Calculations on H elimination from adsorbed Ru(dmpd)2, Ru(dmpd)2* → Ru(CH3C(CH)CHC(CH2)CH3)(dmpd)* + H*, on Ru(10-15) at a NH precoverage of 5.9 nm⁻² (1.69 nm² cell, dmpd: 2,4-dimethylpentadienyl) with rev-vdW-DF2 (remark: the layer rearranges into a higher form than its reference, and a lower one may exist; the search may have missed a lower arrangement of the layer) yield a C-H distance in the transition state (breaking bond) of 1.36 Å, a magnitude of the transition state's imaginary frequency (rigid slab) of 153 cm-1, a net Bader charge on the adsorbate in the transition state of -0.91 e and a zero-point correction to the forward barrier of -0.13 eV.